Task: estimate the PBEsol result for tetragonal ordered In0.75Ga0.25N in I-42m, No. 121 (ε_biax = +3% in the (001) plane, all other strains zero).
Answer: ΔE vs. the undeformed cell 23.56 meV atom⁻¹ and mean in-plane normal stress in the tension-positive convention 8.287 GPa

Q: What does HSE06 give for hexagonal Y2NS in P6_3/mmc, No. 194?
A: The DOS near E_F (about ±0.2 eV) is 0.310 states/eV per atom.

Q: What does r2SCAN give for CdPt2Si2 in C2/m?
A: The ⟨d_NN⟩ (Cd site, 18-fold coordination) is 3.259 Å.

Task: estimate the PBEsol result for monoclinic TiLu2O5 in C2/c, No. 15.
Answer: G_VRH 63.13 GPa, aggregate Young's modulus Y (VRH) 167.6 GPa, ν_H 0.327, longitudinal acoustic velocity (polycrystalline average) 5.546 km s⁻¹ and transverse elastic wave velocity in the polycrystal 2.811 km s⁻¹